Calculated properties

Task: estimate the HSE06 (relaxed in HSE06) result for H_i in a melt-quenched a-InGaZnO₄ model, dT/dt = -3 K/ps during the quench (realization no. 4 of the 168-atom cell, electron chemical potential at the CBM, atomic reference ½H₂) (remark: a learned potential made the glass; not checked against measurements).
Answer: formation energy at the most stable site (charge +1) -0.89 eV, formation energy at the most stable site (charge -1, counting only the hydride at -1) 0.90 eV and formation energy at the most stable site (charge -1, as a hydroxyl beside two trapped electrons) 0.53 eV